DFT results

At the HSE06 on r2SCAN geometries level, a Zn atom (bonded to 4 O; to 5 O without the defect; 2.66 Å from the defect) at an O vacancy holding two H (charge +2; as one H on metal and a hydroxyl; the missing O was bonded to 4 In; nearest metals In at 1.9 Å, In at 2.2 Å, In at 2.3 Å, In at 2.3 Å and Zn at 3.5 Å) in indium zinc oxide (amorphous, 1 In per 1 Zn) (remark: such values missed their lab check; a learned potential made the glass) shows an electric quadrupole interaction constant C_Q(⁶⁷Zn) of -27.7 MHz.
According to LAK on r2SCAN geometries, a Zn atom (bonded to 4 O; 2.86 Å from the defect) at interstitial H (charge +1; as a hydroxyl; nearest metals Zn at 2.4 Å, Zn at 2.4 Å, Zn at 2.5 Å, Zn at 2.9 Å and Zn at 2.9 Å) in indium zinc oxide (amorphous, 1 In per 3 Zn) (remark: such values missed their lab check; a learned potential made the glass; the sign means little, as η is near 1) has an electric quadrupole interaction constant C_Q(⁶⁷Zn) of 22.4 MHz.
According to HSE06 on r2SCAN geometries, a Zn atom (bonded to 4 O at 1.88 to 2.16 Å) in low-density a-InGaZnO4 (ρ = 5.53 g/cm³) (quenched, defect-free, sample ID 1) (remark: such values missed their lab check; a learned potential made the glass; the sign means little, as η is near 1) has an electric quadrupole interaction constant C_Q(⁶⁷Zn) of -26.6 MHz.
According to LAK on r2SCAN geometries, a Zn atom (bonded to 5 O; 3.96 Å from the defect) at an O vacancy holding one H (charge -1; as H on metal; the missing O was bonded to 1 In and 3 Zn; nearest metals Zn at 1.6 Å, Zn at 1.8 Å, In at 2.0 Å, Zn at 2.1 Å and Zn at 3.5 Å) in amorphous InGaZnO_x (In/Ga/Zn molar ratio 1/1/4) (remark: such values missed their lab check; a learned potential made the glass; it may ionize in a larger cell; metals trap two of the electrons, and in HSE06 such forms are almost never as stable as charge +1) has an electric quadrupole interaction constant C_Q(⁶⁷Zn) of 28.6 MHz.